Computed values

We ran r2SCAN with independent particles and HSE06's gap, where absorption reaches 1 per μm on SrTiN2 (space group I-42d) and found that its photon energy at which absorption reaches 1 per μm is 3.69 eV.

When ordered K₂.₅Li₀.₅Sb (space group P6₃/mmc) (gap: HSE06, wavelength: 589, thickness: 50) is calculated with r2SCAN with independent particles and HSE06's gap, where absorption reaches 1 per μm (remark: by direct transitions alone, 0.30 eV above the indirect gap), the photon energy at which absorption reaches 1 per μm is 1.25 eV.

We ran r2SCAN+rVV10 with independent particles and G0W0's gap, where absorption reaches 1 per μm on ReKP₂ (space group P6₃/mmc) (remark: by direct transitions alone, 0.12 eV above the indirect gap) and found that its photon energy at which absorption reaches 1 per μm is 1.38 eV.

We ran r2SCAN+rVV10 with independent particles and HSE06's gap, where absorption reaches 1 per μm on Sn₈In (space group Imma) (remark: by direct transitions alone, 0.23 eV above the indirect gap) and found that its photon energy at which absorption reaches 1 per μm is 0.86 eV.

We ran r2SCAN+rVV10 with independent particles and r2SCAN+rVV10's gap, where absorption reaches 1 per μm on NiRb₂Br₆ (space group I4/mmm) (remark: by direct transitions alone, 0.12 eV above the indirect gap) and found that its photon energy at which absorption reaches 1 per μm is 0.44 eV.

When ThTiBr4Cl4 (space group C2) is calculated with r2SCAN+rVV10 with independent particles and HSE06's gap, where absorption reaches 1 per μm (remark: by direct transitions alone, 0.11 eV above the indirect gap), the photon energy at which absorption reaches 1 per μm is 3.16 eV.

When K₂TeCl₄ (space group P4/mmm) is calculated with an independent-particle absorption spectrum (r2SCAN, shifted to HSE06's gap) (remark: by direct transitions alone, 2.43 eV above the indirect gap), the photon energy at which absorption reaches 1 per μm is 4.54 eV.

We ran an independent-particle absorption spectrum (r2SCAN, shifted to HSE06's gap) on SnIn₃PSe₃ (space group P3m1) and found that its photon energy at which absorption reaches 1 per μm is 0.97 eV, its electronic permittivity by independent particles is 8.92 and its computed height of the onset of absorption above the band gap is 0.09 eV.

When CaRbSb (space group P4/nmm) is calculated with r2SCAN+rVV10 with independent particles and r2SCAN+rVV10's gap, where absorption reaches 1 per μm (remark: by direct transitions alone, 0.12 eV above the indirect gap), the photon energy at which absorption reaches 1 per μm is 2.19 eV.

When BeNa₂Te₂ (space group Ibam) is calculated with r2SCAN+rVV10 with independent particles and HSE06's gap, where absorption reaches 1 per μm (remark: by direct transitions alone, 0.30 eV above the indirect gap), the photon energy at which absorption reaches 1 per μm is 3.28 eV.

When KBeB3C2 (space group P212121) is calculated with r2SCAN+rVV10 with independent particles and HSE06's gap, where absorption reaches 1 per μm (remark: 0.87 eV above the gap), the photon energy at which absorption reaches 1 per μm is 2.48 eV.

We ran r2SCAN with independent particles and HSE06's gap, where absorption reaches 1 per μm on AgBaP (space group P6₃/mmc) (gap: HSE06, wavelength: 589, thickness: 500) (remark: by direct transitions alone, 0.07 eV above the indirect gap) and found that its photon energy at which absorption reaches 1 per μm is 1.02 eV.